Computed values

Formula  Symmetry  Method  Remark  Alloy formation enthalpy from the Pa-3 parent compounds RuO<sub>2</sub> and IrO<sub>2</sub> [meV per atom]
IrRuO<sub>4</sub>  P2<sub>1</sub>/c, No. 14  revTPSS  doubtful: it includes the strain energy of another functional's geometry  -10.92